Computed values

Formula & Case & Functional & Remark & ¹⁷O quadrupolar coupling constant C_Q [MHz] & Asymmetry parameter of the nuclear quadrupole interaction \\
\hline
InGaZnO$_4$ in the amorphous state & O atom (bonded to 1 In, 1 Ga and 2 Zn at 1.77 to 2.38 Å), non-defective cell, melt-quench realization 8 & DFT (r2SCAN) & such values missed their lab check; a learned potential made the glass & -3.30 & 0.75 \\